First-principles data

Calculations on trigonal LiBaCuF6 [P312, No. 149] with r2SCAN yield a lithium electric field gradient (Vzz) of 0.014 ×10²¹ V/m², a ηQ(Li) of 0.00, an absolute value of the nuclear quadrupole coupling constant of lithium of 0.013 MHz, a highest Li NQR frequency of 0.007 MHz, a barium electric field gradient (Vzz) of -10.6 ×10²¹ V/m² and a ηQ(Ba) of 0.00.
With r2SCAN, we obtain for rhombohedral Ni2Zn3 [R-3m, No. 166] a nickel electric field gradient (Vzz) of -3.08 ×10²¹ V/m², a ηQ(Ni) of 0.00, an absolute value of the nuclear quadrupole coupling constant of nickel of 12.1 MHz and a highest Ni NQR frequency of 6.04 MHz.